As2 Ba3 O16 P4 (C2/c, no. 15), K_Ba, site 8f at 0.21 0.07 0.77 | r2SCAN with HSE06 band edges (remark: further charges may be stable) | photoluminescence linewidth at room temperature for recombination of a conduction-band electron with the defect in charge state 0: 0.76 eV
MnCoSiGe (75% Ge) (Pnma, no. 62), random substitutional alloy | DFT-r2SCAN | cell volume per atom: 12.7 Å³ per atom